First-principles data

AM05 predicts that Ag₂TeI₄ (I4/m, No. 87) has a formation energy of -0.2 eV atom⁻¹.
DFT-PBEsol predicts that Ti₆Rh₂MnCo₃ (I4mm, No. 107) has a formation energy of -0.5 eV atom⁻¹.